DFT results

Task: estimate the r2SCAN meta-GGA result for an O vacancy whose neighbors include 2 N in place of 2 O, near the interface of a-HfO<sub>2</sub> on a-In<sub>2</sub>O<sub>3</sub> (at a depth of 0.6 Å in amorphous In<sub>2</sub>O<sub>3</sub> from interface 1) (remark: one site in one model; one charge is only metastable; includes a wider rearrangement of the stack; the same calculation in HSE06 missed its lab check).
Answer: (0/-1) charge transition level above the VBM of amorphous In<sub>2</sub>O<sub>3</sub> 2.88 eV and (0/-2) charge transition level above the VBM of amorphous In<sub>2</sub>O<sub>3</sub> 2.42 eV